Calculated properties

formula & space group & case & theory & remark & Ta 4f core-level shift with respect to Ta_Hf in the +1 charge state [eV] \\
\hline
ordered Hf$_{0.5}$Zr$_{0.5}$O$_2$ & Pc & tantalum–vacancy defect pair (Ta$_{Hf}$–V$_{O}$), polar orthorhombic phase, Hf and Zr in alternate (001) planes, charge +1, on the O site with 2 Hf at 2.13 to 2.25 Å and 2 Zr at 2.13 to 2.26 Å, atom: Ta with 6 O at 1.93 to 2.19 Å, part of the defect & PBEsol ΔSCF on r2SCAN geometries & such values missed their lab check, which had only other elements; the frozen core may make Ta's shifts 10 to 20% too large & -1.08 \\